When MnPtTeSe (Pma2) (2 + 2 superlattice) is calculated with PBEsol, the ΔH$_{f}$ is -0.10 eV atom⁻¹. We ran LAK on NbZrCaBaO$_{6}$ (Cm) (superlattice, 1/1 stacking) (remark: doubtful: it includes the strain energy of another functional's geometry) and found that its ΔH$_{f}$ is -3.32 eV atom⁻¹.